compound & case & method & remark & result \\
\hline
clean (110) surface of tungsten & Ru atom (bonded to 6 C, and to 3 W of the surface) of intact adsorbed RuCp2, coverage 0.88 per nm² & r2SCAN+rVV10 & partly dissociated, with a bond stretched by over 18% & min. Ru-C bond distance 2.13 angstrom; d$_{max}$(Ru–C) 2.35 angstrom; shortest Ru–W bond length to the surface 2.66 angstrom; maximum Ru–W bond distance to the substrate 2.88 angstrom; Δz above the uppermost heavy atom of the adsorbate-free surface 2.2 angstrom \\
hydroxylated monoclinic HfO2(-111), with 2.3 terminal OH and 2.3 bridging OH per nm² & Ru atom (bonded to 7 C) of intact adsorbed tricarbonyl(1,3-cyclohexadiene)ruthenium, coverage 0.76 per nm² & r2SCAN+rVV10 & - & min. Ru-C bond distance 1.89 angstrom; d$_{max}$(Ru–C) 2.23 angstrom; Δz above the uppermost heavy atom of the adsorbate-free surface 2.5 angstrom \\
clean (0001) surface of ruthenium & Ru atom (in C8H8O2Ru; bonded to 6 C, and to 2 Ru of the surface) of reacted tricarbonyl(1,3-cyclohexadiene)ruthenium (split into C8H8O2Ru (on Ru) and CO (on Ru)), coverage 0.99 per nm² & r2SCAN+rVV10 & other products may be lower & min. Ru-C bond distance 2.01 angstrom; d$_{max}$(Ru–C) 2.31 angstrom; shortest bond length Ru-Ru (to the surface) 2.55 Å; longest bond length Ru-Ru (to the surface) 2.60 Å; Δz above the uppermost heavy atom of the adsorbate-free surface 2.1 angstrom \\
hydroxylated α-Al$_{2}$O$_{3}$(0001) slab carrying 15.3 bridging OH groups per square nanometer of surface & Ru atom (in C8H8O2Ru; bonded to 6 C, and to O of the surface) of the adsorbed product of the step Ru(chd)(CO)3 → Ru(chd)(CO)2* + CO (chd = 1,3-cyclohexadiene), coverage 0.73 per nm² & r2SCAN+rVV10 & the product may have lower forms & min. Ru-C bond distance 1.87 angstrom; d$_{max}$(Ru–C) 2.25 angstrom; Ru–O(surf) bond length 2.38 angstrom; Δz above the uppermost heavy atom of the adsorbate-free surface 2.5 angstrom \\
bare Cu(111) & Ru atom (in C8H8O2Ru; bonded to 6 C, and to 3 Cu of the surface) of reacted tricarbonyl(1,3-cyclohexadiene)ruthenium (split into C8H8O2Ru (on Cu) and CO (on Cu)), coverage 1.14 per nm² & r2SCAN+rVV10 & other products may be lower & min. Ru-C bond distance 1.90 angstrom; d$_{max}$(Ru–C) 2.31 angstrom; shortest Ru–Cu bond length to the surface 2.59 angstrom; maximum Ru–Cu bond distance to the substrate 2.66 angstrom; Δz above the uppermost heavy atom of the adsorbate-free surface 2.2 angstrom \\
bare TiN(100) & Ru atom (bonded to 7 C) of intact adsorbed tricarbonyl(2,3-dimethylbutadiene)ruthenium, coverage 0.86 per nm² & r2SCAN+rVV10 & - & min. Ru-C bond distance 1.88 angstrom; d$_{max}$(Ru–C) 2.24 angstrom; Δz above the uppermost heavy atom of the adsorbate-free surface 3.2 angstrom \\
clean (111) surface of iridium & Ru atom (in C14H17Ru; bonded to 6 C, and to 3 Ir of the surface) of reacted Ru(EtCp)2 (split into C14H17Ru (on Ir) and H (on Ir)), coverage 0.98 per nm² & r2SCAN+rVV10 & other products may be lower & min. Ru-C bond distance 2.00 angstrom; d$_{max}$(Ru–C) 2.25 angstrom; shortest Ru–Ir bond length to the surface 2.51 angstrom; maximum Ru–Ir bond distance to the substrate 3.24 angstrom; Δz above the uppermost heavy atom of the adsorbate-free surface 2.1 angstrom \\